Computed values

compound & space group & system & theory & electron effective mass [m₀] \\
\hline
Ga$_4$TeSe$_3$ & No. 156 & -2.4% uniaxial strain parallel to [11$\bar{2}$0] & vdW-DF-cx & 0.10 \\